Computed values

## trigonal Al3CuNiPt in No. 156, Cd(Cu), sublattice concentration 1/6
MS-PBEl results
remark: doubtful: it includes the strain energy of another functional's geometry
substitutional energy: 1.73 eV

## tetragonal Sc4Mg5Ca in No. 123, Lu(Sc) (next to 8 Mg and 6 Sc), sublattice concentration 1/16
DFT-PBEsol results
substitutional energy: 0.04 eV

## orthorhombic CuIr3La2P4 in No. 21, Ag(Ir) (4-fold site), sublattice concentration 1/9
BEEF-vdW results
remark: doubtful: it includes the strain energy of another functional's geometry
substitutional energy: 0.41 eV

## Ca2HfO4 in Pbam, Bi substituting for Hf, 1 in 4
r²SCAN+D3(BJ) results
substitutional energy: 8.50 eV

## monoclinic ordered GeS0.25Se0.75 in No. 4, Ga(Ge) (site 4 of 4), sublattice concentration 1/16
rVV10 results
substitutional energy: 0.19 eV

## CrPt6In in P4/mmm, Mn substituting for Cr, 1 in 4
DFT-r2SCAN results
substitutional energy: -0.81 eV

## rhombohedral Ir3TiO8 in No. 148, N(O) (next to 3 Ir), sublattice concentration 1/16
optB88-vdW results
remark: doubtful: it includes the strain energy of another functional's geometry
substitutional energy: 1.60 eV

## monoclinic ZrLi2K2Te4 in No. 5, Hf(Zr), sublattice concentration 1/4
DFT-PBEsol results
substitutional energy: 0.14 eV

## YAl in Pm-3m, Ta substituting for Y, 1 in 16
DFT-r2SCAN results
substitutional energy: 2.17 eV

## tetragonal Ga2Co2Ir2FeMn in No. 115, Cu(Mn), sublattice concentration 1/4
DFT-r2SCAN results
substitutional energy: 1.33 eV

## A15 PtMo3, Si(Pt), sublattice concentration 1/8
DFT-PBEsol results
substitutional energy: -1.00 eV

## tetragonal tantalum monoarsenide in No. 109, Pt(Ta), sublattice concentration 1/18
optPBE-vdW results
substitutional energy: 2.36 eV

## orthorhombic B2NP in No. 26, S(P), sublattice concentration 1/16
DFT-HSE06 results
remark: doubtful: it includes the strain energy of another functional's geometry
substitutional energy: 2.01 eV

## In2Al2PSb3 in P1, Sn substituting for Sb (site 2 of 3), 1 in 12
AM05 results
remark: doubtful: it includes the strain energy of another functional's geometry
substitutional energy: 0.95 eV

## tetragonal cadmium diarsenide in No. 98, Ca(Cd), sublattice concentration 1/16
SevenNet-0+D3(BJ) (machine-learned potential) results
remark: doubtful: it relaxed to a cell whose proportions differ from the given one's by over 8%
substitutional energy: -1.83 eV

## tetragonal Zr4HfC2N3 in No. 107, Ti(Zr) (site 3 of 4), sublattice concentration 1/20
DFT-r2SCAN results
substitutional energy: 0.27 eV

## defect chalcopyrite manganese gallium sulfide, Sn(Ga) (site 1 of 2), sublattice concentration 1/10
DFT-PBEsol results
substitutional energy: 1.39 eV

## FeB-type zirconium monogermanide, Al(Ge), sublattice concentration 1/16
TM results
remark: doubtful: it includes the strain energy of another functional's geometry
substitutional energy: 0.63 eV

## B3 zinc(II) oxide, Ag(Zn), sublattice concentration 1/16
DFT-r2SCAN results
substitutional energy: 4.19 eV

## beta-aluminium titanate in No. 63, Ru(Al), sublattice concentration 1/12
DFT-PBEsol results
substitutional energy: 6.76 eV

## R-niobia in No. 12, P(O) (next to 3 Nb), sublattice concentration 1/30
DFT (LDA) results
remark: doubtful: it includes the strain energy of another functional's geometry
substitutional energy: 6.83 eV

## M'-YTaO4 in P2/c, Sc substituting for Y, 1 in 4
optB88-vdW results
remark: doubtful: it includes the strain energy of another functional's geometry
substitutional energy: 0.96 eV

## La2AuCu2 in P4/mbm, Co substituting for Cu, 1 in 12
DFT-HSE06 results
remark: doubtful: it includes the strain energy of another functional's geometry
substitutional energy: 0.71 eV

## orthorhombic GaCdNO in No. 29, In(Ga), sublattice concentration 1/8
r²SCAN+rVV10 results
substitutional energy: 1.38 eV